{"formula": "amorphous InGaZnO4 (cooled at 3 K/ps)", "case": "In atom (bonded to 5 O at 2.10 to 2.27 Å), defect-free, quenched sample 5", "xc": "HSE06 on r²SCAN geometries", "remark": "such values missed their lab check, which had only other elements; a learned potential made the glass; the sign means little, as η is near 1", "quadrupole coupling C_Q of ¹¹⁵In [MHz]": 136}